First-principles data

MACE-MPA-0 (machine-learned potential) run on HfIn2O6Zn (R3) finished: atomic volume = 12.5 Å³/atom